* cubic BaSrScFeO6 in F-43m, No. 216: TASK (remark: not the ground state) total magnetic moment per atom 0.30 μ_B/atom
* C4H12Br4FeP in F-43m, at 0.5 GPa: r2SCAN+D3(BJ) total magnetic moment per atom 0.23 μ_B/atom
* trigonal BaIrPtO6 in P312, No. 149, +1% equibiaxial strain in (0001), other strain components zero: LDA total magnetic moment per atom 0.10 μ_B/atom
* tetragonal USb2 (uranium diantimonide) in P4/nmm, No. 129: LDA (remark: not the ground state) total magnetic moment per atom 0.57 μ_B/atom
* monoclinic C26H12Br4FeO2S12 in C2/c, No. 15: r2SCAN total magnetic moment per atom 0.09 μ_B/atom
* monoclinic La3Fe2Ge4 in C2/m, No. 12, under +1.2% shear between [100] and [010]: PBEsol total magnetic moment per atom 0.08 μ_B/atom
* cubic BaNiO3 (barium nickelate) in Pm-3m, No. 221: MN15-L total magnetic moment per atom 0.29 μ_B/atom
* tetragonal NiAgIr6 in P4/mmm, No. 123, with the lattice vectors of PtAgIr6: r2SCAN total magnetic moment per atom 0.55 μ_B/atom